Calculated properties

Within HSE06 on r²SCAN+rVV10 geometries, rocksalt-structured GaN with substitutional Sc at a cation fraction of 25% (relaxed lattice parameters and positions (zero stress), one Ga$_{36}$Sc$_{12}$N$_{48}$ SQS, no configurational averaging) (remark: the same calculation in r2SCAN+rVV10 missed its lab check) is found to have an energy relative to the wurtzite phase of 545.8 meV per formula unit.

Within r²SCAN+rVV10, tricarbonyl(cycloheptatriene)molybdenum adsorbed on pristine Ru(0001) (1.01 nm² supercell) (remark: the adsorbed molecule has a nearly broken bond) is found to have a change in the cell's dipole moment on adsorption (positive if its positive end points outward) of 0.39 e Å, a change in work function on adsorption of -0.74 eV, a zero-point correction to the adsorption energy of -0.19 eV and a harmonic entropy of adsorption (250 °C, 1 bar) of -237 J/(mol K).

The reaction HfCp(NMe2)3 → Hf(C5H5)(NMe2)2* + NMe2* (HfCp(NMe2)3 = (cyclopentadienyl)tris(dimethylamido)hafnium) at a full inhibitor layer of pivalic acid (bound by tBuCOOH → C5H9O2* + ½ H2; 3.4 per nm²) on bare Cu(111) (1.48 nm² cell) was studied in rev-vdW-DF2//r²SCAN+rVV10 (remark: not checked against measurements; a structure isn't fully relaxed; from a constrained structure, not a true saddle; the inhibitors move aside, over an unknown barrier), where its transition-state energy (relative to the separated reactants) equals 3.31 eV, its activation barrier (from the adsorbed state) equals 3.88 eV and its shift of the transition-state energy by the inhibitor (inhibited less uninhibited surface, each at its best site) equals 3.50 eV.

an isolated pair of neutral Ni and Re atoms (lowest electronic state found, classical scattering by the repulsive part of the potential, Re striking Ni at rest, by laboratory energy) was studied in scalar-relativistic r²SCAN (remark: not checked against measurements), where its nuclear stopping cross section (at 417 eV) equals 613 eV Å², its nuclear stopping cross section (at 1252 eV) equals 1220 eV Å², its nuclear stopping cross section (at 4173 eV) equals 2390 eV Å² and its nuclear stopping cross section (at 12518 eV) equals 4050 eV Å².